Computed values

orthorhombic LuPdGa [Pnma] / r2SCAN / E_f: -0.92 eV atom⁻¹
Sr3Fe2Cu2As4 [P2/c] / r2SCAN / E_f: -0.76 eV atom⁻¹
triclinic C12H10CuN12 [P-1] / r2SCAN+rVV10 / E_f: 0.07 eV atom⁻¹
CaZnSiO4 [Cmcm] / r2SCAN / E_f: -2.75 eV atom⁻¹
tetragonal Ca3Au2Pb [P4/mmm] / r2SCAN / E_f: -0.78 eV atom⁻¹
MgPa8S17 [C2/m] / r2SCAN / E_f: -1.91 eV atom⁻¹
CsMn(CO3)2 [P-1] / r2SCAN+U / E_f: -1.81 eV atom⁻¹
trigonal BaInCrF6 [P3m1] / r2SCAN+U / E_f: -3.19 eV atom⁻¹